According to r²SCAN, Bi4CoS7 (C2/m) has an absolute local spin moment on Co including SOC of 2.45 μB. At the r²SCAN level, orthorhombic IrNi14Cr (#38) shows an absolute local spin moment on Cr including SOC of 2.39 μB, an absolute local spin moment on Ir including SOC of 0.21 μB and a total spin moment (SOC included) of 12.62 μB per formula unit. According to r2SCAN+U, monoclinic WTl2Cl2F4 (#12) has an absolute local spin moment on W including SOC of 0.87 μB. At the r²SCAN level, Ti4GaSbN2 (P-6m2) shows an absolute local spin moment on Ti including SOC of 0.12 μB and a total spin moment (SOC included) of 0.71 μB per formula unit. According to r²SCAN, Cs3CuHg2F9 (C2/m) has an absolute local spin moment on Cu including SOC of 0.75 μB. According to r²SCAN, cubic PbNaCs2F6 (#225) has an absolute local spin moment on Pb including SOC of 0.17 μB. According to r2SCAN+U, Pb3Fe2F12 (P-1) has an absolute local spin moment on Fe including SOC of 4.05 μB. According to r²SCAN, orthorhombic Pu2CeH8 (#71) has an absolute local spin moment on Ce including SOC of 0.92 μB and an absolute local spin moment on Pu including SOC of 4.24 μB. At the r2SCAN+rVV10 level, Ba2UCd2As4 (C2/m) shows an absolute local spin moment on U including SOC of 2.01 μB. According to r2SCAN+rVV10, rhombohedral PuY3Li3Se8 (#166) has an absolute local spin moment on Pu including SOC of 3.87 μB. According to r²SCAN, tetragonal ZnIrNi (#107) has an absolute local spin moment on Ni including SOC of 0.60 μB and an absolute local spin moment on Ir including SOC of 0.53 μB. According to r²SCAN, triclinic CaNpO8Se2 (#2) has an absolute local spin moment on Np including SOC of 0.73 μB. According to r2SCAN+U, trigonal InMnTlF6 (#163) has an absolute local spin moment on Mn including SOC of 4.28 μB and a total spin moment (SOC included) of 5.00 μB per formula unit. According to r2SCAN+U+rVV10, Cs2WCl4F2 (C2/m) has an absolute local spin moment on W including SOC of 0.85 μB. According to r2SCAN+U, CsFeSbF6 (P1) has an absolute local spin moment on Fe including SOC of 3.36 μB and a total spin moment (SOC included) of 4.00 μB per formula unit. According to r2SCAN+U, trigonal K2NpP2O8 (#147) has an absolute local spin moment on Np including SOC of 2.51 μB and a total spin moment (SOC included) of 2.87 μB per formula unit. According to r²SCAN, cubic Sn3MnCu13S16 (#218) has an absolute local spin moment on Mn including SOC of 3.35 μB. At the r2SCAN+rVV10 level, monoclinic PuLiI4 (#10) shows an absolute local spin moment on Pu including SOC of 4.73 μB. According to r2SCAN+U, rhombohedral PuIn2TlI6 (#146) has an absolute local spin moment on Pu including SOC of 4.76 μB and a total spin moment (SOC included) of 4.86 μB per formula unit. According to r2SCAN+U, CuSn(SO4)2 (P-1) has an absolute local spin moment on Cu including SOC of 0.78 μB. At the r2SCAN+U level, trigonal CoMgTeO6 (#163) shows an absolute local spin moment on Co including SOC of 0.93 μB. At the r²SCAN level, monoclinic Pt2Ni5Co5 (#12) shows an absolute local spin moment on Co including SOC of 2.06 μB, an absolute local spin moment on Ni including SOC of 0.78 μB, an absolute local spin moment on Pt including SOC of 0.36 μB and a total spin moment (SOC included) of 13.89 μB per formula unit. At the r2SCAN+U level, CrSnO2 (P63/mmc) shows an absolute local spin moment on Cr including SOC of 2.51 μB and a total spin moment (SOC included) of 2.99 μB per formula unit. At the r2SCAN+rVV10 level, triclinic PuRb2I4Cl2 (#2) shows an absolute local spin moment on Pu including SOC of 3.81 μB.